DFT results

formula & symmetry & theory & result \\
\hline
Ag$_{4}$Zn$_{3}$Al & P4/mmm & r²SCAN & avg. Bader charge (Ag) -0.50 e; avg. Bader charge (Zn) 0.30 e; avg. Bader charge (Al) 1.11 e \\
La$_{4}$AsN$_{2}$ & Cmcm & r²SCAN & ħω_p 2.38 eV; root-mean-square Fermi velocity 3.22 ×10⁵ m/s; resistivity–mean free path product (ρλ) 29.6 ×10⁻¹⁶ Ω m²; smallest principal plasma frequency 1.63 eV; largest principal plasma frequency 3.12 eV; ρλ product along the best axis 18.6 ×10⁻¹⁶ Ω m² \\
Na$_{2}$GaVF$_{8}$ & Cmmm & r2SCAN+U & ΔH$_{f}$ -3.1 eV per atom \\
SrCaPdAl & R3m & r2SCAN+rVV10 & avg. Bader charge (Sr) 1.10 e; avg. Bader charge (Ca) 0.93 e; avg. Bader charge (Pd) -2.63 e; avg. Bader charge (Al) 0.60 e \\
LaMgZn$_{4}$ & P6/mmm & r²SCAN & wavelength of the reflectance dip 670 nm; R$_{min}$ at the reflectivity dip 52 % \\
HfPd$_{6}$Bi & P4/mmm & r²SCAN & average volume per atom 17 Å³/atom \\
PbIn$_{2}$ThTe$_{4}$ & P2/m & r2SCAN+rVV10 & average volume of lead atoms by Bader partitioning 27.9 Å³; average volume of indium atoms by Bader partitioning 29.8 Å³; average volume of thorium atoms by Bader partitioning 24.7 Å³; average volume of tellurium atoms by Bader partitioning 42.5 Å³ \\
Hf$_{2}$ZrCo & Pnma & r²SCAN & average volume per atom 20 Å³/atom \\
Sc6CoRu5 & Immm & r²SCAN & ΔH$_{f}$ -0.5 eV per atom \\
Fe$_{3}$Zn$_{4}$ & P6$_{3}$/m & r²SCAN & average volume of iron atoms by Bader partitioning 12.3 Å³; average volume of zinc atoms by Bader partitioning 13.4 Å³ \\
Nb3InC & Cmcm & r²SCAN & avg. Bader charge (Nb) 0.96 e; avg. Bader charge (In) -0.92 e; avg. Bader charge (C) -1.95 e \\
ScHf$_{2}$ & C2/c & r²SCAN & electron occupation of the 3d subshell per scandium atom 1.8; band center ε_3d − E$_{F}$ of occupied Sc states -1.22 eV; electron occupation of the 5d subshell per hafnium atom 3.1; band center ε_5d − E$_{F}$ of occupied Hf states -1.35 eV \\
CaBi2TaO8 & Cmmm & r²SCAN & optical absorption per unit volume of a small spherical particle in water between 400 and 700 nm 6.1 μm²/μm³; optical absorption per unit volume of a small spherical particle in water between 700 and 1350 nm 12 μm²/μm³ \\
CsVSbI$_{6}$ & P312 & r2SCAN+U+rVV10 & spacing between the uppermost valence band and the next one of like spin 0.02 eV \\
BiCrAsO$_{6}$ & C2 & HSE06 & max. abs. magnetic moment per Cr atom (within atomic spheres) 1.68 μB \\
KYMo$_{2}$O$_{8}$ & Pbcn & r2SCAN + SOC & spin splitting ΔE$_{VB}$ 0.00 meV; VB spin-splitting coefficient α 0.00 eV Å; energy separation of the spin-split conduction bands 0.00 meV; conduction-band spin-splitting coefficient α 0.00 eV Å \\